First-principles data

[Boltzmann equation in r2SCAN+rVV10, with Zn's mass set to 9] ZnBe2Se3 (Cc, monoclinic), temperature: 300, grain: 20, mass of: Zn, mass: 9.0: direction-averaged κ_L (20 nm grains, 300 K, r²SCAN phonon BTE, one element's mass changed) = 7.26 W m-1 K-1
[Boltzmann equation in r2SCAN, with Al's mass set to 58.9] calcite-type AlBO3 (R-3c), temperature: 300, grain: 20, mass of: Al, mass: 58.9: direction-averaged κ_L (20 nm grains, 300 K, r²SCAN phonon BTE, one element's mass changed) = 9.46 W m-1 K-1